Calculated properties

bare Rh(111) surface, Cl atom (in Cl5W; bonded to W, and to 2 Rh of the surface) of reacted WCl6 (split into Cl5W (on Rh) and Cl (on Rh)), 1.01 nm⁻² coverage by r2SCAN+rVV10 (remark: other products may be lower) -> r(Cl-W) 2.60 Å, closest Cl–Rh contact distance to the surface 2.46 Å, d_max(Cl–Rh_surf) 2.57 Å, height h above the top non-H atom of the adsorbate-free slab 2.1 Å
clean RuAl(110) slab, Cl atom (bonded to W) of intact adsorbed WOCl4, 1.00 nm⁻² coverage by r2SCAN+rVV10 (remark: at best metastable, as a reacted form is lower) -> r(Cl-W) 2.33 Å, height h above the top non-H atom of the adsorbate-free slab 4.5 Å
bare NiAl(110), Cl atom (bonded to W) of intact adsorbed WCl5, coverage 1.08 per nm² by r2SCAN+rVV10 -> r(Cl-W) 2.35 Å, height h above the top non-H atom of the adsorbate-free slab 4.6 Å